{"compound": "the reaction Ir(CH2CHCHCH2)(Cp)* → Ir(Cp)* + CH2CHCHCH2* on Ir(211) precovered with 7.7 CO per nm²", "system": "1.82 nm² cell", "method": "rev-vdW-DF2", "remark": "the saddle has no imaginary mode on a rigid slab", "Ir-C distance in the transition state (breaking bond) [Å]": 2.70, "net Bader charge on the adsorbate in the transition state [e]": 0.49, "zero-point correction to the forward barrier [eV]": -0.02}